DFT results

amorphous oxide with a metal composition of In:Ga:Zn = 3:2:1, nearest metal to an H on metal at interstitial H (charge -1) by LAK on r2SCAN geometries (remark: such values missed their lab check; a learned potential made the glass; some sites include a lasting rearrangement of the glass; most sites probably have a lower form) → size of the quadrupole coupling C_Q of ⁷¹Ga (highest of 9 sites where that is Ga) 29.7 MHz, scatter (1σ) of the size of the quadrupole coupling C_Q of ⁷¹Ga (over 9 sites where that is Ga) 5.8 MHz, size of the quadrupole coupling C_Q of ⁷¹Ga (mean over the 3 sites where it's bonded to 3 O and 1 H) 20.4 MHz, size of the quadrupole coupling C_Q of ⁷¹Ga (mean over the 4 sites where it's bonded to 4 O and 1 H) 19.8 MHz
amorphous oxide with a metal composition of In:Ga:Zn = 2:3:1, nearest metal to an H on metal at an O vacancy holding two H (charge +2) by HSE06 on r2SCAN geometries (remark: such values missed their lab check; a learned potential made the glass; some sites include a lasting rearrangement of the glass) → size of the quadrupole coupling C_Q of ⁷¹Ga (mean over 8 sites where that is Ga) 17.9 MHz, size of the quadrupole coupling C_Q of ⁷¹Ga (lowest of 8 sites where that is Ga) 7.3 MHz, size of the quadrupole coupling C_Q of ⁷¹Ga (highest of 8 sites where that is Ga) 28.6 MHz, scatter (1σ) of the size of the quadrupole coupling C_Q of ⁷¹Ga (over 8 sites where that is Ga) 7.5 MHz
a-Ga2O3, nearest metal to an H on metal at interstitial H (charge -1) by r²SCAN (remark: such values missed their lab check; a learned potential made the glass; some sites aren't minima in HSE06; some sites include a lasting rearrangement of the glass; most sites probably have a lower form) → size of the quadrupole coupling C_Q of ⁷¹Ga (mean over the 3 sites where it's bonded to 5 O and 1 H) 22.3 MHz
gallium zinc oxide (amorphous, 1 Ga per 1 Zn), nearest metal to an H on metal at interstitial H (charge -1) by LAK on r2SCAN geometries (remark: such values missed their lab check; a learned potential made the glass; some sites include a lasting rearrangement of the glass; most sites probably have a lower form) → size of the quadrupole coupling C_Q of ⁷¹Ga (mean over 9 sites where that is Ga) 26.2 MHz, size of the quadrupole coupling C_Q of ⁷¹Ga (lowest of 9 sites where that is Ga) 13.1 MHz, size of the quadrupole coupling C_Q of ⁷¹Ga (highest of 9 sites where that is Ga) 38.4 MHz, scatter (1σ) of the size of the quadrupole coupling C_Q of ⁷¹Ga (over 9 sites where that is Ga) 10.0 MHz